DFT results

Mo$_{32}$O$_{47}$ (C2, #5); r2SCAN+U; volume per atom 12.1 Å3/atom
V2S5 (P-3m1); r2SCAN+rVV10; volume per atom 20.0 Å3/atom
CsTa8B2Te8 (P4/m, tetragonal); DFT-r2SCAN; volume per atom 26.7 Å3/atom
BiRu2O6 (P-31m); r2SCAN+rVV10; volume per atom 12.6 Å3/atom
Ni$_{6}$PtO$_{8}$ (Fm$\bar{3}$m, #225); DFT-r2SCAN; volume per atom 9.8 Å3/atom
Ti$_{3}$TaSiB$_{7}$ (Cmcm, #63); DFT-r2SCAN; volume per atom 9.3 Å3/atom
AsO (P2$_{1}$/c, #14); r2SCAN+rVV10; volume per atom 16.4 Å3/atom
Ba$_{4}$Sb$_{3}$O$_{10}$ (Cm, #8); DFT-r2SCAN; volume per atom 16.3 Å3/atom
La$_{4}$CuSb$_{4}$ (P4$_{2}$/nmc, #137); DFT-r2SCAN; volume per atom 31.8 Å3/atom
ThHf$_{2}$ZrN$_{4}$ (R$\bar{3}$m, #166); DFT-r2SCAN; volume per atom 12.9 Å3/atom
HfAu$_{7}$ (Fm$\bar{3}$m, #225); DFT-r2SCAN; volume per atom 18.0 Å3/atom
Pb$_{3}$O$_{2}$(OH)$_{2}$ (R3c, #161); vdW-DF-cx; volume per atom 17.5 Å3/atom